Simulation summary

La3Ni2N6 [I4/mmm] was studied in AM05, where its density of states within about 0.4 eV of the Fermi level equals 0.688 states/eV per atom.

Al5Fe4Ga [P4/mmm, no. 123] (non-spin-polarized) was studied in r2SCAN, where its density of states within about 0.4 eV of the Fermi level equals 0.830 states/eV per atom and its energy relative to the ferromagnetic start equals 107.5 meV per Fe atom.

Within mBEEF, Se7Sn5 [P-3m1, no. 164] is found to have a density of states within about 0.4 eV of the Fermi level of 0.416 states/eV per atom.

PdPt3Si4 [P-1] (-4.5% uniaxial strain along [100]) was studied in HISS+SOC, where its density of states within about 0.4 eV of the Fermi level equals 0.197 states/eV per atom.

chromium diarsenide [Pa-3, no. 205] was studied in PBEsol+SOC, where its density of states within about 0.4 eV of the Fermi level equals 0.867 states/eV per atom, its largest spin moment on one atom equals 2.823 μB and its largest orbital moment on one atom, in size equals 0.028 μB.

Ru2CoNiAl4 [I-4m2] was studied in r2SCAN, where its density of states within about 0.4 eV of the Fermi level equals 0.419 states/eV per atom and its energy relative to the P4/mmm order with 100% unlike pairs equals 22.61 meV/atom.

Co2Cu3Ni6Ru4 [C2/m, no. 12] (uniaxial strain ε = -2.25% along [010]) was studied in N12, where its density of states within about 0.4 eV of the Fermi level equals 1.241 states/eV per atom, its spin polarisation near the Fermi level equals -6.31 % and its largest spin moment on one atom equals 0.584 μB.

MoNi9As2 [P4/mmm] (+3.6% biaxial strain in the (110) plane) was studied in LDA, where its density of states within about 0.4 eV of the Fermi level equals 1.077 states/eV per atom.

Co7Cu5 [P3m1, no. 156] was studied in r2SCAN, where its density of states within about 0.4 eV of the Fermi level equals 0.656 states/eV per atom, its spin polarisation near the Fermi level equals -57.98 % and its largest spin moment on one atom equals 1.915 μB.

Ti2FeIr2CuGa2 [I-4] was studied in r2SCAN, where its density of states within about 0.4 eV of the Fermi level equals 0.362 states/eV per atom.

HfIr2VO8 [C222] was studied in LDA, where its density of states within about 0.4 eV of the Fermi level equals 0.515 states/eV per atom.

TaWS2Te2 [P3m1] (-3.6% biaxial strain in the (0001) plane) was studied in rev-vdW-DF2 (remark: doubtful: the average over energy may be far from the value at the Fermi level itself, and can even change the other way), where its density of states within about 0.4 eV of the Fermi level equals 0.499 states/eV per atom.